DFT results

crystal; system; theory; remark; Bader charge on the attacked La atom [e]; leaving O Bader charge [e]; net Bader charge on the reacting molecule's N [e]; Bader charge on the transferred H atom [e]
LaAlO3 in the amorphous state; reaction La-O + NH3 → La-NH2 + H-O of one molecule with one La-O bond, at one 2.79 Å bond picked for a low transition state, with the attacked La bonded to 6 O, and the leaving O to 4 La at angles of 87°, 127° and 130° to the bond, in the product; r2SCAN+rVV10; "a learned potential made the glass; other bonds change too; the attacked bond doesn't fully break"; 2.12; -1.39; -1.60; 0.62